DFT results

| Compound | Space group | System | Method | Substitution energy [eV] |
|---|---|---|---|---|
| ordered Ta₀.₅Nb₀.₅C | P-6m2, #187 | Pb_Ta (site 1 of 2), 1 in 9 | PBE | 6.30 |